Compound & Symmetry & Functional & N(E) within ~0.2 eV of E$_F$ [states/eV per atom] & Average v$_F$ [10⁵ m/s] \\
\hline
Ni-W-Mo compound NiWMo$_2$ & Cmm2 & r2SCAN & 0.731 & 4.778 \\